Calculated properties

C-type yttrium(III) oxide, Cl hopping between interstitial positions, path: the lowest for long-range travel, charge +1
functional: HSE06 hybrid DFT
remark: a rival form or path lies close; not checked against measurements
lowest principal component of the activation elastic dipole tensor, transition state minus the orientation average of the ground state (positive if the crystal expands): -6.6 eV
intermediate principal component of the activation elastic dipole, saddle point minus orientation-averaged ground state (positive if it expands the crystal): -2.1 eV
largest principal value of the saddle-point elastic dipole tensor relative to the orientationally averaged ground-state dipole tensor (positive for lattice expansion): 3.9 eV

rutile germanium oxide (space group P4₂/mnm, No. 136), vacancy-mediated S diffusion on the O sublattice, path: the lowest for long-range travel, charge 0
functional: r2SCAN meta-GGA
remark: a rival form or path lies close; not checked against measurements
lowest principal component of the activation elastic dipole tensor, transition state minus the orientation average of the ground state (positive if the crystal expands): 13.9 eV
intermediate principal component of the activation elastic dipole, saddle point minus orientation-averaged ground state (positive if it expands the crystal): 24.7 eV
largest principal value of the saddle-point elastic dipole tensor relative to the orientationally averaged ground-state dipole tensor (positive for lattice expansion): 30.4 eV

cubic boron arsenide (space group F-43m, No. 216), Br hopping between interstitial positions, path: the lowest for long-range travel, charge +1
functional: DFT (PBEsol)
remark: an unconfirmed saddle; not checked against measurements
lowest principal component of the activation elastic dipole tensor, transition state minus the orientation average of the ground state (positive if the crystal expands): -6.8 eV
intermediate principal component of the activation elastic dipole, saddle point minus orientation-averaged ground state (positive if it expands the crystal): -5.6 eV
largest principal value of the saddle-point elastic dipole tensor relative to the orientationally averaged ground-state dipole tensor (positive for lattice expansion): 14.7 eV

α-beryllia, Mo hopping between interstitial positions, path: the lowest for long-range travel within one plane, charge +2
functional: DFT (PBEsol)
remark: the supercell may bias an open shell's anisotropy; not checked against measurements
lowest principal component of the activation elastic dipole tensor, transition state minus the orientation average of the ground state (positive if the crystal expands): -6.7 eV
intermediate principal component of the activation elastic dipole, saddle point minus orientation-averaged ground state (positive if it expands the crystal): -4.0 eV
largest principal value of the saddle-point elastic dipole tensor relative to the orientationally averaged ground-state dipole tensor (positive for lattice expansion): 7.3 eV

zircon-type ZrSiO₄, Ca hopping between interstitial positions, path: the lowest for long-range travel along one line, charge +2
functional: HSE06 hybrid DFT
remark: not checked against measurements
lowest principal component of the activation elastic dipole tensor, transition state minus the orientation average of the ground state (positive if the crystal expands): -2.9 eV
intermediate principal component of the activation elastic dipole, saddle point minus orientation-averaged ground state (positive if it expands the crystal): -1.0 eV
largest principal value of the saddle-point elastic dipole tensor relative to the orientationally averaged ground-state dipole tensor (positive for lattice expansion): 1.6 eV

zinc-blende indium(III) phosphide (space group F-43m, No. 216), vacancy-mediated Y diffusion on the In sublattice, path: the lowest for long-range travel, charge -3
functional: DFT (PBEsol)
remark: a rival form or path lies close; the same calculation in r2SCAN missed its lab check
lowest principal component of the activation elastic dipole tensor, transition state minus the orientation average of the ground state (positive if the crystal expands): -5.4 eV
intermediate principal component of the activation elastic dipole, saddle point minus orientation-averaged ground state (positive if it expands the crystal): 1.7 eV
largest principal value of the saddle-point elastic dipole tensor relative to the orientationally averaged ground-state dipole tensor (positive for lattice expansion): 3.5 eV

cubic scandium(III) oxide (space group Ia-3, No. 206), vacancy-mediated Fe diffusion on the Sc sublattice, path: the lowest for long-range travel, charge -3
functional: r2SCAN meta-GGA
remark: a rival form or path lies close; the supercell may bias an open shell's anisotropy; not checked against measurements
lowest principal component of the activation elastic dipole tensor, transition state minus the orientation average of the ground state (positive if the crystal expands): -8.9 eV
intermediate principal component of the activation elastic dipole, saddle point minus orientation-averaged ground state (positive if it expands the crystal): -2.1 eV
largest principal value of the saddle-point elastic dipole tensor relative to the orientationally averaged ground-state dipole tensor (positive for lattice expansion): 5.4 eV